Computed values

| crystal | system | theory | remark | initial-state Ga 1s core-level binding energy shift relative to the Ga average in the defect-free film [eV] | initial-state chemical shift of the Ga 1s XPS binding energy from the same atom's defect-free value [eV] |
|---|---|---|---|---|---|
| amorphous ternary oxide containing gallium and zinc in a mole ratio of 5 to 1 | Ga atom (bonded to 4 O; 3.65 Å from the defect) at an O vacancy (charge 0; the missing O was bonded to 2 Ga and 1 Zn; nearest metals Zn at 1.6 Å, Ga at 1.7 Å, Ga at 1.7 Å, Ga at 3.2 Å and Ga at 3.7 Å) | r²SCAN | not checked against measurements; a learned potential made the glass; with the core hole its sign may differ | 0.51 | 0.00 |